{"formula": "low-density amorphous structure of InGaZnO₄ at 5.53 grams per cubic centimetre", "case": "Zn atom (bonded to 4 O; 3.28 Å from the defect) at an O vacancy (charge 0; the missing O was bonded to 1 Ga and 2 Zn; nearest metals Zn at 1.7 Å, Ga at 1.9 Å, Zn at 2.5 Å, Zn at 3.3 Å and Ga at 3.8 Å)", "xc": "HSE06 on r2SCAN geometries", "remark": "such values missed their lab check; a learned potential made the glass; it may ionize in a larger cell", "⁶⁷Zn quadrupole coupling C_Q (eQV_zz/h) [MHz]": 30.6}